Crystal, Space group, System, Functional, E_surf [J/m²]
cubic AlAgPdHf, F-43m, "(110) facet, t_film = 6.8 Å", PET-OMAD-S (machine-learned potential), 1.46
tetragonal VGeO4, I41md, "(110) facet, t_film = 8.9 Å", DFT (PBEsol), 0.86